Calculated properties

Compound; Space group; System; Method; Remark; Result
a-In-Zn-O (cation ratio In:Zn = 1:3); -; "O atom (bonded to 1 In and 3 Zn; 3.89 Å from the defect) at an O vacancy (charge +2; the missing O was bonded to 1 In and 3 Zn; nearest metals Zn at 2.3 Å, In at 2.3 Å, Zn at 2.6 Å, Zn at 2.7 Å and Zn at 2.7 Å)"; r²SCAN; "such values missed their lab check; a learned potential made the glass"; "¹⁷O quadrupolar coupling constant C_Q 1.33 MHz; η (EFG) 0.29"
amorphous SiO2 between TiN(001) electrodes with 1.7 more O per nm²; -; "N atom (bonded to 5 Ti at 2.04 to 2.22 Å; 3.7 Å from the defect's centre; in the electrode's outer plane) at La on Si's site (2.9 Å into the amorphous SiO2 from the electrode's outer plane) in a stack"; PBEsol ΔSCF on r2SCAN geometries; "atoms' shifts narrowly missed their lab check; one small model of the interface; atoms move off their sites"; "N 1s XPS peak position in binding energy (E_F = 0, calibrated to one measured peak) 396.88 eV; N 1s binding energy shift with respect to the average peak position within the electrode without the defect -0.56 eV; N 1s ΔBE (initial-state part, ref. mean BE inside the electrode without the defect) -0.46 eV; final-state shift ΔE_final(N 1s) from the defect-free electrode-interior average -0.10 eV"
SiHC(CH3)(NCH3)2/NiSi(010) (Ni/Si-terminated, axis convention b < a < c); -; -; rev-vdW-DF2; -; "q_ads (Bader) -1.17 e; ΔWF on adsorption, 1.16 nm² per adsorbate -0.77 eV; wavenumber of the stiffest harmonic adsorbate mode 3036 cm-1"
β-Ga2O3; C2/m; Fe on Ga's site next to Zr on Ga's site, charge +1, spin 5/2, on the Ga site with 6 O at a mean 2.00 Å and the Ga site with 6 O at a mean 2.00 Å, about C1 symmetry, nucleus: Zr with 6 O at 2.01 to 2.17 Å, part of the defect, 3.13 Å from the atom with the most spin; PBEsol on HSE06 geometries; "hardly checked against measurements for such a metal; the isotropic part lacks core polarization"; ⁹¹Zr dipolar hyperfine term T (A∥ = a_iso + 2T) -0.28 MHz
single Ni adatom on monolayer MoSe2; -; -; r2SCAN+rVV10; this method missed its lab check on barriers; surface migration energy by the hopping mechanism, easiest direction 0.980 eV
MFM capacitor at V = 0 (film: Pca21 Hf0.5Zr0.5O2 (001), both electrodes: RuO2 (100) with O termination); -; 8 cation planes thick, ordered alloy, rutile RuO2 strained to fit the film, abrupt single-domain model, polarization counted from cubic fluorite, with 1/2 N added for each outermost cation at its top interface, at the top electrode; r2SCAN+rVV10; "this method missed its lab check; sensitive to spin; includes any change in the interface's bonding"; "electron barrier with polarization pointing away from the electrode minus that with it pointing toward the electrode 0.05 eV; effective screening length of the electrodes 0.005 angstrom"
4H-SiC; -; complex of P incorporated on the C sublattice and vanadium incorporated on the Si sublattice, 4H polytype, charge 0, C3v symmetry, atom: the defect's P, with 3 Si and 1 V as neighbours; r²SCAN; -; "largest principal self-force constant with all other atoms frozen 24.1 eV/Å²; intermediate principal value of the onsite force-constant tensor Φ_ii (all other atoms clamped) 23.9 eV/Å²; on-site IFC (softest axis, other atoms fixed) 22.3 eV/Å²"
alpha-quartz SiO2; -; complex of Al incorporated on the Si sublattice and F incorporated on the O sublattice, global-minimum configuration found for each charge state; HSE06; not checked against measurements; "charge-state transition level (+/0) referenced to the VBM 0.11 eV; shift per unit pressure of the (+1/0) defect level measured from the valence band edge, E_T − E_V -2 meV/GPa; shift per unit pressure of the (+1/0) trap depth measured from the conduction band edge, E_C − E_T 107 meV/GPa"
monoclinic HfO2; P2_1/c; P incorporated on the O sublattice, O_3c site, defect charge -1, off-site relaxation of P; HSE06 (partly with r2SCAN force constants) + T-matrix; "not checked against measurements; the defect's scattering is probably a little low; a charged defect's resonance can depend on the cell's size; the host's anharmonic force constants fit less well than usual"; frequency of the lowest phonon-scattering resonance, sharp or broad, determined from scattering phase shifts 2.4 THz
gaseous HfCl4(AsH3); -; name: (arsine)tetrachlorohafnium; binary-encounter-Bethe (BEB) theory on G0W0 levels//ωB97X-D3(BJ); not checked against measurements; "k_ion (Maxwellian electrons, k_BT = 2 eV) 4.4e-16 m³/s; k_ion (Maxwellian electrons, k_BT = 3 eV) 4.3e-15 m³/s; k_ion (Maxwellian electrons, k_BT = 5 eV) 3.1e-14 m³/s; k_ion (Maxwellian electrons, k_BT = 10 eV) 1.7e-13 m³/s"
amorphous indium gallium zinc oxide with an atomic ratio of In:Ga:Zn = 1:3:6; -; "O atom (bonded to 1 Ga and 2 Zn; 3.36 Å from the defect) at an O vacancy holding one H (charge -1; as H on metal; the missing O was bonded to 1 Ga and 3 Zn; nearest metals Zn at 1.9 Å, Zn at 2.0 Å, Ga at 2.1 Å, Zn at 2.7 Å and Ga at 2.8 Å)"; r²SCAN; "not checked against measurements; a learned potential made the glass; metals trap two of the electrons, and in HSE06 such forms are almost never as stable as charge +1; without the cell's charged background, about 0.2 eV higher per unit of positive charge; with the core hole its sign may differ"; "initial-state O 1s core-level binding energy shift relative to the O average in the defect-free film -0.05 eV; initial-state oxygen 1s core-electron binding energy minus that of the same atom without the defect -0.07 eV"
metathesis reaction SiBr4 + Al(C2H5)3 → SiBr3CH2CH3 + Al(C2H5)2Br in the gas phase; -; -; transition-state theory with Eckart tunneling on PBE0-D3(BJ)//ωB97X-D3(BJ); not checked against measurements; "log10 of the high-pressure-limit rate constant (cm³ molecule⁻¹ s⁻¹) at 100 °C -25.6; log10 of the high-pressure-limit rate constant (cm³ molecule⁻¹ s⁻¹) at 200 °C -23.6; log10 of the high-pressure-limit rate constant (cm³ molecule⁻¹ s⁻¹) at 300 °C -22.2; log10 of the high-pressure-limit rate constant (cm³ molecule⁻¹ s⁻¹) at 400 °C -21.2"
Al1 N1; -; complex of Ga incorporated on the Al sublattice and Ti incorporated on the Al sublattice, defect charge of +1; r²SCAN; -; "net atomic charge from Bader analysis for one N atom 1.2 Å from the center of the defect -1.96 e; net atomic charge from Bader analysis for one N atom 2.1 Å from the center of the defect -2.14 e; N Bader charge (mean of 2 atoms, 2.5 Å from defect centre) -2.20 e; N Bader charge (mean of 2 atoms, 3.0 Å from defect centre) -2.14 e; net atomic charge from Bader analysis for one N atom 3.3 Å from the center of the defect -2.20 e; net atomic charge from Bader analysis for one Al atom 3.9 Å from the center of the defect 2.41 e"
bulk GaSb (F-43m) in which 3.12% of the gallium sites are occupied by magnesium (impurity density 5.5×10²⁰ cm⁻³); -; periodically repeated neutral dopants, r2SCAN+rVV10 lattice constants of the pristine host, site symmetry -43m; r²SCAN; not checked against measurements; "average bond length around Mg 2.719 angstrom; Mg displacement from the substitutional site 0.00 angstrom; mean undoped-host bond length at the substitution site 2.643 angstrom"
N2 O1 Si2; Cmc2_1; complex of N on the O site and H in an interstitial position, global-minimum configuration found for each charge state; HSE06; not checked against measurements; "algebraically smallest eigenvalue of P_ij, the elastic dipole tensor, in the 0 charge state (positive if the crystal expands) -1.4 eV; middle principal value of the elastic dipole tensor P_ij at q = 0 (positive = expands the crystal) 0.6 eV; elastic dipole tensor, max. principal value (q = 0, > 0 for expansion) 3.8 eV"
Ge(110) surface with each topmost Ge atom bonded to one H atom; -; "etch step (*Ge)(*GeH)GeF2 + HCl(g) → (*GeH)GeClF2 + *GeH (HCl breaking the Ge-Ge back bond; once the site has reacted with 1 HF), simulation box with 1.36 nm² in-plane area"; transition-state theory on HSE06-D3(BJ)//r2SCAN+rVV10; r2SCAN+rVV10 missed its lab check on barriers; "base-10 logarithm of the reaction rate in s⁻¹ per unoccupied site, starting from the gaseous reactant at 1 Torr and 25 °C -22.9; base-10 logarithm of the reaction rate in s⁻¹ per unoccupied site, starting from the gaseous reactant at 1 Torr and 250 °C -11.8; base-10 logarithm of the reaction rate in s⁻¹ per unoccupied site, starting from the gaseous reactant at 1 Torr and 600 °C -5.8; log10 of the elementary-step rate constant in s⁻¹ from the adsorbed state at T = 25 °C -18.0; log10 of the elementary-step rate constant in s⁻¹ from the adsorbed state at T = 250 °C -5.0; log10 of the elementary-step rate constant in s⁻¹ from the adsorbed state at T = 600 °C 1.9"